With r2SCAN, we obtain for Sc3Rh2In3 [P-62m] a density of states within about 0.2 eV of the Fermi level of 0.624 states/eV per atom. With MACE-MPA-0 (machine-learned potential), we obtain for SnGe3O6 [R3] (remark: doubtful: it includes the strain energy of another functional's geometry) a formation energy of -1.55 eV/atom. With PET-OMat-S (machine-learned potential), we obtain for intermetallic Y4Ag3Zn [P4/mmm] a lowest optical phonon at the zone centre (negative if imaginary) of 50.33 cm⁻¹. With SevenNet-l3i5 (machine-learned potential), we obtain for the Ba2AuO2Br (11-20) surface [R-3m] (8.6 Å thick) a surface energy of 0.38 J/m2. Calculations on a two-dimensional structure of ordered Zr0.25Ti0.75Se2 with r2SCAN yield a lattice constant a of 7.267 Å and a height between the outermost atoms of 3.074 Å. Calculations on Bi2Si3O9 [P63/m] with r2SCAN+D3(BJ) yield a formation energy of -2.48 eV/atom. Calculations on the ThRh2B2C (100) surface [I4/mmm] (3.8 Å thick) with r2SCAN+SOC yield a work function of 4.15 eV. With LDA, we obtain for a neutral Ag-on-Cu antisite (next to 2 Ag, 4 Cu, 2 Ni and 4 Sn) in NiAg5Cu6Sn4 [Pm] (32-atom cell) a density of states within about 0.4 eV of the Fermi level of 0.309 states/eV per atom. With HSE06, we obtain for V_F^0 in CaAuF4 (calcium gold fluoride) [I4/mcm] (24-atom simulation cell) (remark: doubtful: the average over energy may be far from the value at the Fermi level itself, and can even change the other way) a density of states within about 0.4 eV of the Fermi level of 0.328 states/eV per atom. With PBEsol, we obtain for Cu_Fe (site 1 of 2) in intermetallic Fe3Pd5 [P4/mmm] (16.7% Cu substitution) a lattice constant a of 2.707 Å, a lattice constant c of 14.79 Å, a mean distance from the doped site to its 12 nearest neighbours of 2.631 Å and a change in volume per atom of -0.205 %. With optB88-vdW, we obtain for a (11-20) slab of Pd2AsTe (t ≈ 8 Å, outermost Te atoms replaced with S) (remark: doubtful) a density of states within about 0.2 eV of the Fermi level of 0.462 states/eV per atom. With MS0, we obtain for a (010)-oriented surface of In2Te (indium telluride) [Cmcm] (12.9 Å thick) (remark: doubtful: it includes the strain energy of another functional's geometry) a surface energy of 0.32 J/m2. With HSE06, we obtain for the (110) surface of Bi2OSF2 [Pmc21] (3.4 Å film) a theoretical band gap of 2.86 eV. With LDA, we obtain for V_Ge^0 in GeGa4Se7 [Pc] (48-atom simulation cell) a net spin moment of the cell of 1.98 μB and a largest spin moment on one atom of 0.410 μB. Calculations on the intermetallic HfZrBi (100) surface [Pnma] (11.2 Å thick) with TASK yield a theoretical band gap of 0.00 eV. With r2SCAN+SOC, we obtain for intermetallic Ta6SnAu [Pm-3] a density of states within about 0.4 eV of the Fermi level of 1.100 states/eV per atom. With r2SCAN+D3(BJ), we obtain for BaCaRuAlO6 [F-43m] (remark: not the ground state; doubtful: the cell and its end members may not have kept one structure) an energy of mixing from Ba2RuAlO6 and Ca2RuAlO6 in the Fm-3m structure of 24.80 meV/atom. Calculations on HfTa3Si2 (hafnium tantalum silicide) [Fmm2] with r2SCAN+SOC yield a density of states within about 0.4 eV of the Fermi level of 0.509 states/eV per atom. With PET-MAD-S 1.6 (machine-learned potential), we obtain for KTl2AgH4 (potassium thallium silver hydride) [Imm2] a formation energy of 0.13 eV/atom. With PBEsol+D3(BJ), we obtain for the ordered HgS0.5Te0.5 (110) surface [I-42d] (6.6 Å thick) an ionization energy of 5.19 eV. With PBEsol+D3(BJ), we obtain for a (11-20)-oriented surface of Li4CaSb2 (lithium calcium antimonide) [R-3m] (9.3 Å thick) (remark: doubtful: it includes the strain energy of another functional's geometry) a surface energy of 0.88 J/m2. With LDA, we obtain for the intermetallic Ag9Cu (110) surface [P4/m] (9.0 Å thick) (remark: doubtful: it includes the strain energy of another functional's geometry) a surface energy of 1.66 J/m2. Calculations on the double perovskite Sr2YSbO6 (010) surface (11.7 Å thick) with HISS+SOC yield a theoretical smallest direct gap of 4.606 eV. With r2SCAN+rVV10, we obtain for Fe_Ru in MgRuNi2C (magnesium ruthenium nickel carbide) [P4/mmm] (on 1 of 6 sublattice sites) a spin polarisation near the Fermi level of 7.95 %, a net spin moment of the cell of 1.393 μB and a largest spin moment on one atom of 2.181 μB. With HSEsol, we obtain for a (001) slab of Zr3As2 (zirconium arsenide) (~10 Å thick) a work function of 4.01 eV. Calculations on As_O (next to 1 Te) in γ-tellurium(IV) oxide [P212121] (on 1 of 16 sublattice sites) with PBEsol yield a net spin moment of the cell of 1 μB and a largest spin moment on one atom of 0.442 μB. With r2SCAN+D3(BJ), we obtain for intermetallic TiMoSn [I4/mmm] a density of states within about 0.2 eV of the Fermi level of 0.734 states/eV per atom. With r2SCAN+SOC, we obtain for the intermetallic ScZrPtPd (110) surface [F-43m] (7.0 Å thick) a work function of 3.64 eV. Calculations on the ordered K0.8Na0.2At (11-20) surface [R-3m] (10.0 Å thick) with r2SCAN+rVV10 yield an electron affinity of 2.08 eV. With PBEsol, we obtain for a neutral Hf-on-Ti antisite in HfTiMn4 [F-43m] (24-atom cell) a density of states within about 0.4 eV of the Fermi level of 1.205 states/eV per atom, a spin polarisation near the Fermi level of 22.11 %, a net spin moment of the cell of 9.655 μB and a largest spin moment on one atom of 0.670 μB. With PBEsol, we obtain for intermetallic In2FeRuGa2 [Amm2] a net magnetic moment of 0.07 μB/atom. With OFR2, we obtain for Re2VSe5Te [Cm] a density of states within about 0.4 eV of the Fermi level of 0.411 states/eV per atom.